[DFT-r2SCAN] amorphous InGaZnO4, Ga atom (bonded to 4 O; 3.66 Å from the defect) at interstitial H (charge -1; as a hydroxyl; nearest metals Zn at 2.4 Å, Zn at 2.5 Å, Ga at 2.5 Å, Ga at 2.5 Å and In at 2.8 Å) (remark: not checked against measurements; a learned potential made the glass; metals trap two of the electrons, and in HSE06 such forms are almost never as stable as charge +1; without the cell's charged background, about 0.2 eV higher per unit of positive charge; with the core hole its sign may differ): initial-state Ga 1s binding-energy shift (relative to its element's mean in the defect-free film) = -0.14 eV, initial-state Ga 1s binding-energy shift (relative to the same atom without the defect) = -0.04 eV